formula, space group, system, functional, remark, surface energy [J/m2]
HfVO4(100) slab, P-421m, 9.3 Å thick layer, WC, doubtful: it includes the strain energy of another functional's geometry, 0.99